gas-phase dissociative ionization e⁻ + RhCp(CO)(NMe3) → Rh(CO)(NMe3) + Cp⁺ + 2 e⁻
functional: B2GP-PLYP-D3(BJ)//ωB97X-D3(BJ)
remark: not checked against measurements
thermodynamic threshold (T = 0 K): 11.38 eV

the gas-phase ion-pair formation e⁻ + LaCp3 → LaCp2⁺ + Cp⁻ + e⁻
functional: B2GP-PLYP-D3(BJ)//ωB97X-D3(BJ)
remark: not checked against measurements
thermodynamic threshold (T = 0 K): 7.19 eV

gas-phase ion-pair dissociation e⁻ + CH2Br → CHBr⁺ + H⁻ + e⁻
functional: PBE0-D3(BJ)//ωB97X-D3(BJ)
remark: not checked against measurements
thermodynamic threshold (T = 0 K): 12.76 eV

gas-phase dissociative electron attachment e⁻ + LiCp → Li⁻ + Cp
functional: r2SCAN-D4//ωB97X-D3(BJ)
remark: not checked against measurements
thermodynamic threshold (T = 0 K): 3.02 eV

gas-phase ion-pair dissociation e⁻ + CHF2CN → CHFCN⁺ + F⁻ + e⁻, parent molecule: difluoroacetonitrile
functional: CCSD(T)//ωB97X-D3(BJ)
remark: not checked against measurements
thermodynamic threshold (T = 0 K): 11.05 eV

dissociative electron ionisation of isolated Ru(C2H4)(CO) (products: Ru(C2H4), CO⁺, 2 e⁻)
functional: r2SCAN-D4//ωB97X-D3(BJ)
remark: not checked against measurements; a ground state's spin is unsure
thermodynamic threshold (T = 0 K): 16.15 eV

reaction Si(NSi2H6)(g) + e⁻ → Si⁻(g) + NSi2H6(g)
functional: B2GP-PLYP-D3(BJ)//ωB97X-D3(BJ)
remark: not checked against measurements
thermodynamic threshold (T = 0 K): 3.33 eV

the gas-phase dissociative ionization e⁻ + BClBr2 → BClBr + Br⁺ + 2 e⁻
functional: PBE0-D3(BJ)//ωB97X-D3(BJ)
remark: not checked against measurements
thermodynamic threshold (T = 0 K): 15.96 eV